Simulation summary

formula, case, theory, remark, smallest bond length d(Ru–Ru) [angstrom], longest Ru–Ru bond [angstrom], substrate–adsorbate bond distance d(Ru–W) [angstrom]
bare Ru(0001), "surface Ru atom (bonded to 9 Ru, and to W of the adsorbate; 0.2 Å above the adsorbate-free surface's top heavy atom) beside the adsorbed product of the step WF5* → WF4* + F* (earlier: WF6 dissociates at its bond to F), coverage 0.99 per nm²", r²SCAN+rVV10, the product may have lower forms, 2.64, 2.78, 2.28